[LAK on r2SCAN geometries] amorphous Ga-Zn oxide (Ga:Zn = 1:5), O atom (neighbours Zn at 1.94 Å (which has 4 O), Zn at 1.97 Å (3 O), Zn at 2.04 Å (4 O), Zn at 2.06 Å (4 O); 3.19 Å from the defect) at an O vacancy holding one H (charge 0; as H on metal; the missing O was bonded to 4 Zn; nearest metals Zn at 1.9 Å, Zn at 1.9 Å, Zn at 1.9 Å, Zn at 2.7 Å and Zn at 2.9 Å) (remark: a learned potential made the glass; it may ionize in a larger cell; this form is never the stable one in HSE06): Ns↑ − Ns↓ in the atom's PAW sphere = 0.005 electrons, atomic p spin population (PAW sphere) = 0.044 electrons
[RPBE//rev-vdW-DF2] Ti(CH3)2Cp2 adsorbed on Si-terminated TiSi(210) (axes b < c < a) (remark: the same calculation in rev-vdW-DF2 missed its lab check): adsorbate binding energy (negative = attractive) = 0.20 eV, formation energy referenced to solid Ti and gas-phase CH₄ and H₂ = 13.53 eV
[PBEsol on HSE06 geometries] rutile tin dioxide, tin monovacancy (V_Sn), charge -1, spin 1/2, about C1 symmetry, nucleus: Sn with 6 O at 2.04 to 2.09 Å, 4.13 Å from the atom with the most spin (remark: the state is in doubt): N↑ − N↓ in the atom's Voronoi cell = 0.001 electrons
[r²SCAN] amorphous multicomponent oxide with In, Ga and Zn cations in a mole ratio of 2:1:1, O atom (bonded to 1 In, 1 Ga and 1 Zn; 3.94 Å from the defect) at an O vacancy holding one H (charge +1; as H on metal; the missing O was bonded to 2 In, 1 Ga and 1 Zn; nearest metals In at 2.1 Å, Zn at 2.2 Å, In at 2.2 Å, Ga at 2.5 Å and Zn at 3.0 Å) (remark: not checked against measurements; a learned potential made the glass; without the cell's charged background, about 0.2 eV higher per unit of positive charge; with the core hole its sign may differ): O 1s binding energy shift in the initial-state approximation, relative to the O mean in the pristine film = -0.55 eV, defect-induced initial-state shift in the O 1s binding energy of the same atom = -0.02 eV
[LAK on r2SCAN geometries] amorphous-phase Ga₂O₃, Ga atom (bonded to 5 O; 3.23 Å from the defect) at interstitial H (charge -1; as H on metal; nearest metals Ga at 1.5 Å, Ga at 2.9 Å, Ga at 2.9 Å, Ga at 3.0 Å and Ga at 3.0 Å) (remark: such values missed their lab check; a learned potential made the glass; usually not the lowest form at this charge; includes a lasting rearrangement of the glass): ⁷¹Ga quadrupolar coupling constant C_Q = 15.9 MHz
[HSE06 ΔSCF on r2SCAN+rVV10 geometries] dried amorphous SiO2, with strained, exposed Si and 1.4 free OH per nm², surface Si atom (bonded to 3 O, and to F of the adsorbate; 1.5 Å below the adsorbate-free surface's top heavy atom) beside reacted SiF4 (split into F3Si (on O) and F (on Si)), coverage 0.69 per nm² (remark: its lab check passed, but had no case like this; one small patch, and a learned potential made the glass; the surface is metastable, as it has a lower form; other products may be lower): binding energy Eb of the silicon 2p3/2 level with respect to the vacuum level of the surface without adsorbates (calibrated to one measured line) = 109.44 eV, Si 2p3/2 core-level shift with respect to the substrate line = 0.59 eV
[ωB97M-V//ωB97X-D3(BJ)] gas-phase dissociative electron attachment e⁻ + OtBu → tBu⁻ + O, parent molecule: tert-butoxyl radical (remark: not checked against measurements): 0 K thermochemical threshold energy = 4.11 eV
[RPBE//rev-vdW-DF2] CCO adsorbed on CO-precovered Ir(111) with 3.9 CO per nm², supercell area of 1.03 nm² (remark: the same calculation in rev-vdW-DF2 missed its lab check on clean surfaces): ΔEf (vs. CH₄(g), H₂O(g), H₂(g)) = 3.70 eV, adsorption energy relative to that on the clean surface (positive = destabilized) = 0.34 eV